First-principles data

* WReTeSe₃ in Pmn2₁: rVV10 ΔEf -0.13 eV per atom
* HfAs₂O₆F₂ in P3̄m1, on the lattice of HfP2O6F2: rVV10 (remark: doubtful: two programs disagree under rVV10; without LO-TO splitting) top zone-centre optical mode 1032 cm-1
* CsRbAu₂I₂F₄ in Cm: HSE06 (remark: doubtful: it includes the strain energy of another functional's geometry) ΔEf -1.48 eV per atom
* TiSiC2 in R3m, at 1.5 GPa: r²SCAN-L computed band gap 1.42 eV
* BaZnGa₃ in I4̄m2: r²SCAN ab-plane electron-phonon resistivity at 300 K 22.98 μΩ·cm, phonon-limited electrical resistivity ρc at 300 K 31.29 μΩ·cm, electron-phonon interaction constant lambda 0.533, electronic MFP λe (T = 300 K) 6.829 nm
* Cd₂AlNO₂ in Cmc2₁: PBEsol+D3(BJ) electron effective mass m* 0.24 m_0
* L12 Ni₃Ge: vdW-DF-cx lowest q = 0 optical phonon frequency ν_opt (minus sign if imaginary) 168.4 cm-1
* YOs2P2 in I4/mmm: RPA@PBEsol (remark: doubtful: it includes the strain energy of another functional's geometry) ΔEf -0.74 eV per atom
* SnGe₂Si in Pmm2: LDA volume 23.8 Å3/atom
* LuAlO₃ in P2₁/m: LDA computed band gap 3.70 eV
* Cs₃Cu₃As₂ in R3̄m: r²SCAN ΔEf -0.37 eV per atom
* CaZnGa₄O₈ in F4̄3m: WC electron effective mass m* 0.24 m_0